Calculated properties

NaBO2 (Cc); MACE-MPA-0 (machine-learned potential); energy of formation -2.39 eV per atom [experiment: NaBO2 (R-3c): formation enthalpy = -977 kJ/mol (298 K)]
ZnCaSr (P4/nmm); AM05; density of states within about 0.2 eV of the Fermi level 1.149 states/eV per atom
MgRuCuSn (F-43m); r²SCAN+rVV10; volume 15.4 Å³ per atom
LaNa2Ba (P4/mmm); MS1; calculated band gap 0.00 eV
BiSnCu (F-43m); r2SCAN; lowest optical phonon at the zone centre (negative if imaginary) 72.95 cm⁻¹
NiCo3 (Pm-3m), at 6 GPa; r²SCAN+SOC; density of states within about 0.2 eV of the Fermi level 0.793 states/eV per atom; largest spin moment on one atom 1.907 μB; largest orbital moment on one atom, in size 0.070 μB
BiZrY (I4/mmm); PBEsol; bulk modulus 80 GPa
β-MoB (Cmcm), +3.6% biaxial strain in the (100) plane, other dimensions held; HSE06; density of states within about 0.2 eV of the Fermi level 0.372 states/eV per atom; mean Fermi velocity 6.962 10⁵ m/s; energy relative to the unstrained cell 61.43 meV/atom; mean in-plane stress, positive in tension 24.71 GPa